We ran r²SCAN on RbKBiF6 in P-31c, #163 and found that its electron effective mass for density of states calculations is 7.5 m_0, its electron effective density of states (Nc) at room temperature is 5.2e+20 cm^-3, its effective mass (holes) is 32 m_0, its valence band DOS mass is 20 m_0, its VB effective density of states at room temperature is 2.2e+21 cm^-3 and its energy separation to the next valence band of the same spin is 2.44 eV. We ran r²SCAN on PdPt2F9 in C2 and found that its electron effective mass for density of states calculations is 2.2 m_0, its electron effective density of states (Nc) at room temperature is 8.2e+19 cm^-3, its CB1–CB2 separation within the CBM spin channel is 0.33 eV, its exchange splitting between the conduction band minima of the two spin channels is 0.14 eV, its effective mass (holes) is 19 m_0 and its valence band DOS mass is 9.4 m_0. We ran r²SCAN on Rb2CaPd3F12 in P-1, #2 and found that its electron effective mass for density of states calculations is 6.3 m_0, its electron effective density of states (Nc) at room temperature is 4e+20 cm^-3, its CB1–CB2 separation within the CBM spin channel is 0.25 eV, its effective mass (holes) is 7.1 m_0, its valence band DOS mass is 6.7 m_0 and its VB effective density of states at room temperature is 4.3e+20 cm^-3. When KRuV2O8 in C2/m is calculated with r²SCAN, the electron effective mass for density of states calculations is 4.5 m_0, the electron effective density of states (Nc) at room temperature is 2.4e+20 cm^-3, the CB1–CB2 separation within the CBM spin channel is 0.20 eV, the effective mass (holes) is 5.9 m_0, the valence band DOS mass is 8.2 m_0 and the VB effective density of states at room temperature is 5.9e+20 cm^-3.